Task: estimate the rVV10 result for a MgNb2Ir3(101) slab [P4/mmm] (11.3 Å thick film).
Answer: density of states within about 0.2 eV of the Fermi energy 0.690 states/eV per atom

Task: estimate the DFT-HSE06 result for PtPd3 [I4/mmm].
Answer: density of states within about 0.2 eV of the Fermi energy 1.368 states/eV per atom and average Fermi velocity 3.484 10⁵ m/s

Task: estimate the DFT-PBEsol result for V2CS [R-3m].
Answer: density of states within about 0.2 eV of the Fermi energy 0.591 states/eV per atom, average Fermi velocity 3.128 10⁵ m/s, G_H 124.0 GPa, modulus of elasticity (Hill average) 312.1 GPa, elastic stiffness constant C11 377.6 GPa and elastic stiffness constant C12 89.39 GPa

Q: What does DFT-PBEsol give for Ba2Sr3Pd [Immm]?
A: The density of states within about 0.2 eV of the Fermi energy is 0.989 states/eV per atom.

Task: estimate the DFT-PBEsol result for a Fe2PtNi(11-20) slab [R-3m] (6.5 Å thick film).
Answer: density of states within about 0.2 eV of the Fermi energy 0.987 states/eV per atom, spin polarisation of the electronic states near the Fermi level -59.01 % and maximum local spin moment 3.026 Bohr magnetons

Q: What does r²SCAN+SOC give for a W6Mo(001) slab [I4/mmm] (11.0 Å thick film)?
A: The density of states within about 0.2 eV of the Fermi energy is 0.737 states/eV per atom.

Task: estimate the BEEF-vdW result for a Nb2NiAs(010) slab [P2_1/m] (7.2 Å thick film).
Answer: density of states within about 0.2 eV of the Fermi energy 0.935 states/eV per atom

Task: estimate the DFT-r2SCAN result for an Y3Au4Ga2(010) slab [C2/m] (9.0 Å thick film).
Answer: density of states within about 0.2 eV of the Fermi energy 0.595 states/eV per atom

Q: What does DFT-HSE06 give for an YIrGe(010) slab [Pnma] (4.3 Å thick film)?
A: The density of states within about 0.2 eV of the Fermi energy is 0.601 states/eV per atom.

Q: What does DFT-HSE06 give for a Ti2Ta2Zn(010) slab [Fmmm] (4.3 Å thick film)?
A: The density of states within about 0.2 eV of the Fermi energy is 0.988 states/eV per atom.

Task: estimate the GAM result for an Y5RuIr4(101) slab [P4/mmm] (13.3 Å thick film) (remark: doubtful).
Answer: density of states within about 0.2 eV of the Fermi energy 0.526 states/eV per atom

Task: estimate the BEEF-vdW result for a Ba2La4Sb3O2(101) slab [I4/mmm] (9.7 Å thick film).
Answer: density of states within about 0.2 eV of the Fermi energy 0.749 states/eV per atom

Task: estimate the DFT-PBEsol result for a Ti3TaC2N2(11-20) slab [R-3m] (7.6 Å thick film).
Answer: density of states within about 0.2 eV of the Fermi energy 0.398 states/eV per atom

Q: What does BEEF-vdW give for Cu2Sn3 [R-3c]?
A: The density of states within about 0.2 eV of the Fermi energy is 0.422 states/eV per atom.

Task: estimate the DFT-PBEsol result for the (110) surface of Co2NiCu2 [I4mm] (6.9 Å film).
Answer: density of states within about 0.2 eV of the Fermi energy 1.100 states/eV per atom, spin polarisation of the electronic states near the Fermi level -69.32 % and maximum local spin moment 1.860 Bohr magnetons

Q: What does DFT-PBEsol give for a (010) film of La2AgSi (about 9 Å thick (on the ordered crystal's own axes), with Li for the outermost Ag)?
A: The density of states within about 0.2 eV of the Fermi energy is 0.970 states/eV per atom.